Simulation summary

Within a mean-field microkinetic model on r2SCAN+rVV10//rev-vdW-DF2 (worse than guessing on published processes), ruthenium growth on Ru(0001) by thermal ALD with sequential pulses of Ru(COD)(CO)3, O2 and CH3OH (doses: 10 Pa for 2 s then 100 Pa for 10 s then 100 Pa for 10 s, with 5 s purges, cod: 1,5-cyclooctadiene) (remark: this model missed its lab check; the model has no sink for the precursor's carbon, so any that stays limits growth; no sign that the precursor is stable; the window has gaps) is found to have a highest temperature of the ALD window (scanned from 50 to 400 °C) of 400 °C. thermal Rh ALD on Rh(111) using sequential pulses of Rh(EtCp)(chd), CH3CH2I and H2 (doses: 10 Pa for 2 s then 100 Pa for 10 s then 100 Pa for 10 s, with 5 s purges, chd: 1,3-cyclohexadiene) was studied in a mean-field microkinetic model on optB88-vdW//rev-vdW-DF2 (worse than guessing on published processes) (remark: this model missed its lab check; the model has no sink for the precursor's carbon, so any that stays limits growth; no sign that the precursor is stable), where its highest temperature of the ALD window (scanned from 50 to 400 °C) equals 400 °C.